Computed values

formula, symmetry, method, calculated width of the largest electronic gap close to EF [eV], calculated occupied-unoccupied gap [eV]
Ge3Si13, Cm, SCAN, 0.705, 0.705